optB88-vdW//rev-vdW-DF2 run on Ru(10-15)-mediated conversion of Ru(acac)(CO)2* to Ru(CO)2* and acac*, acac: acetylacetonate (remark: this method puts whole depositions too far uphill) finished: reaction energy (each species adsorbed separately) = -0.42 eV